Calculated properties

When the Langmuir–Hinshelwood step RuCl2(CO)3* + BH2* → RuCl(CO)3* + BH2Cl* on Ru(0001) is calculated with RPBE//rev-vdW-DF2 (remark: this method puts whole depositions too far uphill), the surface reaction energy ΔE, each adsorbate in its own cell is -0.34 eV.